Simulation summary

compound & symmetry & system & method & remark & result \\
\hline
Ti(CH3)* + H* → Ti* + CH4* on Ti5Si3(0001) (mixed Si/Ti termination) & - & - & harmonic transition-state theory on r2SCAN+rVV10//rev-vdW-DF2 & the same calculation in rev-vdW-DF2 missed its lab check on barriers; run without spin, with rev-vdW-DF2's change with spin added; the program warned about an electronic state; the saddle is only one stage's, and another may be higher; DFT didn't follow the whole path & log10 of the forward rate constant in s⁻¹ (200 °C, per site at unit coverages) -5.3; log10 of the forward rate constant in s⁻¹ (300 °C, per site at unit coverages) -2.0; log10 of the forward rate constant in s⁻¹ (400 °C, per site at unit coverages) 0.3; log10 of the backward rate constant in s⁻¹ (300 °C, per site at unit coverages) 10.3 \\
Ge–Ge oxidation by H2O2(aq) in the Ge(GeH3)3-GeH3 cluster model of Ge & - & one-step oxidation pathway at c_etchant = 1 M, model with 3 additional explicit H₂O & PBE0-D3(BJ)/SMD//B3LYP-D4 & this method missed its lab check; another saddle is lower in this method; ωB97M-V's barriers for Ge and SiGe are far above those from measured etch rates & log10 of the Eyring rate per bond in s⁻¹ (25 °C, 1 mol/L of etchant) -16.0 \\
hydrogen-passivated Si0.5Ge0.5(100)-2×1 surface (one H on each dimer atom) & - & C atom (in C4H9O; bonded to 3 H and C; one of 3 alike) of reacted tBuOH (split into C4H9O (on Si) and H (on Ge)), adsorption density 0.82 nm⁻² & r2SCAN on r2SCAN+rVV10 geometries & one random arrangement of the alloy; other products may be lower & Bader charge of C (ground state) -0.04 e; Bader charge of C (with the core hole, counting its charge) -1.11 e; adsorbate's gain of Bader electrons with the core hole (which overstates the charge transfer) 0.10; range of the initial-state C 1s shifts over the like atoms (highest less lowest) 0.08 eV \\
reaction Ir(cod)(Cp)* → Ir(cyclo[CCHCHCHCH])(cod)* + H* on Ir(111) precovered with 5.6 CO per nm² & - & 1.61 nm² cell, cod: 1,5-cyclooctadiene & harmonic transition-state theory on rev-vdW-DF2 & this method missed its lab check on clean surfaces' barriers; the barrier may be too low, as DFT didn't follow the whole path; may be too fast, as any rise to the separated fragments isn't counted & log10 of the forward rate constant in s⁻¹ (200 °C) 13.0; log10 of the forward rate constant in s⁻¹ (300 °C) 13.1; log10 of the forward rate constant in s⁻¹ (400 °C) 13.0 \\
gas-phase reaction AlH(CH3)2 + (CH3)2NNH2 → AlH(CH3N(CH3)NH)(CH3) + CH4 & - & - & ωB97X-D3(BJ) & - & Al-N distance (new bond in the first product) 1.84 Å; Al-N Mayer bond order (new bond in the first product) 1.37; Hirshfeld charge on the Al in the first product 0.45 e; H-C distance (new bond in the second product) 1.10 Å; H-C Mayer bond order (new bond in the second product) 1.00 \\
(0001) surface of β-Si3N4 covered by 6.0 NH2 and 6.0 NH per nm² & - & reaction N-H* + CoCp(CO)2 → N-Co(CO)2* + CpH (first ligand exchange), surface supercell of 1.50 nm² & RPBE//r2SCAN+rVV10 & r2SCAN+rVV10 missed its lab check on barriers & activation barrier (from the adsorbed state) 2.59 eV; transition-state energy (relative to the separated reactants) 2.83 eV; reverse barrier (from the adsorbed products) 0.57 eV \\
diffusion of the interstitial H along the Σ5 (001) twist grain boundary in diamond-cubic Si & - & charge -1 & DD-PBE0 & not checked against measurements; no finite-size charge correction & migration barrier (along [310]) 0.75 eV \\
non-crystalline Al2O3 layer over a non-crystalline InGaZn4O7 underlayer & - & O atom (bonded to 1 Ga at 1.89 Å and 3 Zn at 1.91 to 2.08 Å; 2.9 Å from the defect's centre; 3.8 Å into the amorphous InGaZn4O7 from the interface) at an O vacancy (charge 0; 1.0 Å into the amorphous InGaZn4O7 from the interface) in a stack & HSE06 ΔSCF & atoms' shifts narrowly missed their lab check; one small model of the interface; includes a wider rearrangement of the stack; atoms move off their sites & core-level O 1s binding-energy shift (relative to the same atom without the defect) -0.04 eV \\
elementary step SiH3N(CH3)2* → N(CH3)2* + SiH3* on the Si-terminated tetragonal WSi2(112) slab bearing 4.8 CH3 species per nm² & - & A = 1.24 nm² & harmonic transition-state theory on r2SCAN+rVV10//rev-vdW-DF2 & the same calculation in rev-vdW-DF2 missed its lab check on clean surfaces' barriers; the layer rearranges into a higher form than its reference, and a lower one may exist; may be too fast, as any rise to the separated fragments isn't counted & log10 of the forward rate constant in s⁻¹ (200 °C) -1.4; log10 of the forward rate constant in s⁻¹ (300 °C) 0.6; log10 of the forward rate constant in s⁻¹ (400 °C) 2.0; log10 of the reaction probability per collision from the gas (300 °C, if the layer doesn't block it) -13.3 \\
SiH3N(CH3)2* → SiH2N(CH3)2* + H* on the Si-terminated CoSi2(111) surface with 6.3 CH2CHCH2/nm² preadsorbed & - & A = 1.12 nm² & RPBE//rev-vdW-DF2 & the surface itself rearranges; the search may have missed a lower arrangement of the layer; no saddle, and the path may rise further & energy of the proposed path's top relative to the gas-phase reactant 2.81 eV \\
α-cristobalite SiO2(101) surface with 4.9 single silanol groups per nm² & - & band of the bend of CH bonded to two C and Ru (mixed with the Si-O stretch of OH bonded to Ru and Si; the 5th highest in wavenumber of 5 such; 7 modes per cell) at the reacting site before the step O-Ru(C5H5)* + H2O → O-Ru(OH)* + CpH (earlier: RuCp2 binds at O-H and loses Cp as CpH), simulation cell of 1.6 nm² & GGA-PBEsol & not checked against measurements; rough, from few k-points & infrared intensity (per cell, summed over both in-plane directions) 300 km/mol \\
theta-Al2O3 & C2/m, No. 12 & defect pair of a substitutional Mg impurity at the Al site and a substitutional F impurity at the O site (MgAl–FO), global-minimum configuration found for each charge state & HSE06 hybrid DFT & not checked against measurements & relaxation volume (charge -2, Fermi level at the valence band top) 10.2 Å³; relaxation volume (charge -2, Fermi level at the conduction band bottom) -4.3 Å³; slope of the formation energy with tensile biaxial strain in the (001) plane (charge -2, Fermi level at the valence band top) -128 meV/%; slope of the formation energy with tensile strain under uniaxial stress along [100] (charge -2, Fermi level at the valence band top) -23 meV/% \\
diamond-cubic Ge & - & Cr interstitial defect (Cr_i), at the measured lattice, charge +1, spin 5/2, about Td symmetry, nucleus: Ge with 4 Ge at 2.43 to 2.44 Å, 5.01 Å from the atom with the most spin, mean of 4 alike & r2SCAN on HSE06 geometries & - & net spin on the atom (in its Voronoi cell) 0.006 electrons \\
HfO2(-111) (monoclinic, hydroxylated, 2.3 terminal OH nm⁻² + 2.3 bridging OH nm⁻²) & - & Ge atom (bonded to 4 Cl, and to 2 O of the surface) of intact adsorbed GeCl4, adsorption density 0.76 nm⁻² & PBEsol ΔSCF on r2SCAN+rVV10 geometries & its lab check passed, but had no case like this; a 3p hole stands in for the 3d one; at best metastable, as a reacted form is lower & core-level Ge 3d5/2 binding energy (from the vacuum level of the adsorbate-free surface, calibrated to one measured line) 36.66 eV \\
amorphous ternary oxide containing indium and gallium in a mole ratio of 1 to 5 & - & O atom (bonded to 1 In and 3 Ga; to 1 In and 2 Ga without the defect; 3.19 Å from the defect) at interstitial H (charge -1; as a hydroxyl; nearest metals Ga at 2.4 Å, Ga at 2.7 Å, In at 2.7 Å, Ga at 2.8 Å and In at 3.2 Å) & HSE06 on r2SCAN geometries & such values missed their lab check; a learned potential made the glass; it may ionize in a larger cell; metals trap two of the electrons, and in HSE06 such forms are almost never as stable as charge +1 & quadrupole coupling C_Q of ¹⁷O 4.74 MHz \\
reaction Al(N(CH3)2)2(Cp)* → Al(N(CH3)2)(Cp)* + N(CH3)2* on Al-terminated D023-ZrAl3(110) & - & - & harmonic transition-state theory on rev-vdW-DF2 & this method missed its lab check on barriers & log10 of the forward rate constant in s⁻¹ (200 °C) 8.7; log10 of the forward rate constant in s⁻¹ (300 °C) 9.5; log10 of the forward rate constant in s⁻¹ (400 °C) 10.1; log10 of the backward rate constant in s⁻¹ (300 °C, per site at unit coverages) 3.2; log10 of the reaction probability per collision from the gas (300 °C) 0.0 \\